First-principles data

Compound, Symmetry, System, Theory, Remark, Result
scandium nickel arsenide ScNi4As2, P42/mnm, -, r²SCAN, -, volume per atom 13.2 A^3/atom
Sc9Sb5O5, P4/n, (001) surface, r²SCAN, -, r2SCAN molecular adsorption energy of NH3 -1.02 eV
Zr-Ti-Ga compound ZrTi2Ga4, I4/mmm, (112) slab, r²SCAN, -, work function φ 4.09 eV
Y-Co-In compound Y6Co2In, Immm, (010) slab, r²SCAN, -, work function φ 2.75 eV
X2-O5Sc2Si, C2/c, interstitial Ni, "r²SCAN, against HSE06's band edges", -, donor level below the CBM 2.43 eV; depth of the defect's deepest level from the nearer band edge 3.00 eV
rubidium tin telluride RbSn3Te4, Cmmm, -, r²SCAN+rVV10, -, magnetization M 0.00 μB per atom
magnesium lead tin phosphide Mg15PbSn16P32, I-4, -, r²SCANh, -, volume per atom 25.2 A^3/atom
La-Ni-Cu compound La3Ni3Cu, Cmcm, -, r²SCAN, -, volume per atom 20.4 A^3/atom
K6Na3AlSb4, P63/mmc, -, r²SCAN+rVV10, -, density ρ 2.93 g/cm3; energy relative to the most stable decomposition products -9 meV atom⁻¹; energy of cohesion 2.31 eV atom⁻¹
Sc2GaAs, Cmcm, -, r²SCAN, -, shear modulus of elasticity 53 GPa; Young's modulus (Y) 131 GPa
magnesium iridium silicide MgIr2Si, P4/mmm, -, r²SCAN, -, magnetization M 0.00 μB per atom
magnesium mercury cadmium sulfide Mg8Hg3CdS12, P1, (001) slab, r²SCAN, -, surface energy σ 0.48 J/m^2
Fe-Ni-Ga compound FeNi9Ga2, P4/mmm, (113) slab, r²SCAN, -, r2SCAN-calculated hydrogen adsorption energy ΔE_H -0.80 eV; r2SCAN-calculated chlorine adsorption energy ΔE_Cl -1.75 eV; E_ads(H) − E_ads(Cl) (r2SCAN) 0.94 eV
lanthanum nickel oxide La18Ni12O41, Cm, interstitial Li, r²SCAN+U, may include the filling of a band, binding energy of a single interstitial Li atom 0.88 eV; insertion voltage for a single Li atom 0.88 V
CrZr24W7N48, Cm, -, G0W0 with spin-orbit coupling, -, calculated E_gap 2.50 eV
melilite-type Ca2O7Si2Zn, -, interstitial Ag, r²SCAN, -, binding energy of a single interstitial Ag atom -3.16 eV; ΔV on adding one Ag atom 16.2 Å3; total magnetic moment of the cell with one extra Ag atom relative to the pristine cell 1 μB